First-principles data

1. amorphous indium gallium magnesium oxide (In:Ga:Mg = 1:1:1 in atomic ratio) with interstitial hydrogen, 154-atom supercell, sample 2: r²SCAN (remark: a learned potential made the glass; the activation energy is too high, to judge by measurements on In-Ga-Zn oxides) percolation threshold energy for long-range hopping above the most stable site, charge state +1 1.03 eV